compound; system; functional; ground-state Bader charge of Rh [e]; final-state partial charge on Rh from Bader analysis, including the charge of the core hole [e]
bare Rh(111); "surface Rh atom (bonded to 9 Rh, and to W of the adsorbate; 0.1 Å above the adsorbate-free surface's top heavy atom) beside intact adsorbed WF6, coverage 1.01 per nm²"; r2SCAN on r2SCAN+rVV10 geometries; -0.29; -0.37